{"formula": "single Ru adatom on the Cu_0.75Sb_0.25 top layer of Cu(111)", "xc": "DFT-PBEsol", "remark": "not checked against measurements; the adatom is metastable, as it's lower once it enters or rearranges the surface; the added element's arrangement is assumed", "barrier for replacement of a surface-layer atom by the adatom (exchange process) [eV]": 0.862}